| Formula | Space group | System | Functional | Remark | Result |
|---|---|---|---|---|---|
| cubic Pd2LuSb | Fm-3m | - | HSE06 | doubtful: the cell is unstable against strain in DFT | C11 112.8 GPa; C12 120.9 GPa; C44 47.89 GPa |
| CuInSb | I4mm | - | MACE-MPA-0 (machine-learned potential) | doubtful: the cell is unstable against strain in DFT | C11 53.32 GPa; C12 43.90 GPa; C13 28.44 GPa; C33 45.17 GPa; C44 -24.13 GPa |
| Cu3As | Pm-3m | - | LDA | doubtful: the cell is unstable against strain in DFT | C11 176.2 GPa; C12 7.33 GPa; C44 -6.98 GPa |
| NpSe | Pm-3m | - | r²SCAN | doubtful | C11 106.0 GPa; C12 98.58 GPa; C44 -10.14 GPa |
| tetragonal Mg4PbSe2Te3 | I-4m2 | - | PET-OMat-S (machine-learned potential) | - | C11 51.32 GPa; C12 21.32 GPa; C13 30.60 GPa; C33 46.07 GPa; C44 -57.25 GPa |
| tetragonal Zn4ScAs2 | P42/mnm | - | MACE-MPA-0 (machine-learned potential) | - | C11 47.03 GPa; C12 69.11 GPa; C13 47.78 GPa; C33 91.29 GPa; C44 -27.16 GPa |
| rhombohedral Mn2Ag2ZnO6 | R-3 | - | PET-OMat-S (machine-learned potential) | - | C11 206.5 GPa; C12 82.57 GPa; C13 57.27 GPa; C33 148.9 GPa; C44 -13.85 GPa |
| tetragonal ScNa2H5 | P4/mmm | - | N12 | doubtful: the cell is unstable against strain in DFT | C11 40.18 GPa; C12 1.59 GPa; C13 2.29 GPa; C33 86.84 GPa; C44 -6.70 GPa |
| cubic HfTlAg3S4 | P-43m | - | PET-OMAD-S (machine-learned potential) | - | C11 61.63 GPa; C12 29.81 GPa; C44 -0.61 GPa |
| trigonal Ti6N6TeS2 | P-31m | in the unit cell of Zr6N6TeS2 | r²SCAN | - | C11 98.73 GPa; C12 31.60 GPa; C13 24.25 GPa; C33 87.18 GPa; C44 -45.25 GPa |
| trigonal InCu3AuNi | P3m1 | - | PET-OMat-S (machine-learned potential) | - | C11 194.4 GPa; C12 111.2 GPa; C13 86.13 GPa; C33 203.5 GPa; C44 12.69 GPa |
| hexagonal AuNaS | P63/mmc | - | LDA | doubtful: the cell is unstable against strain in DFT | C11 118.0 GPa; C12 131.2 GPa; C13 21.18 GPa; C33 40.42 GPa; C44 11.03 GPa |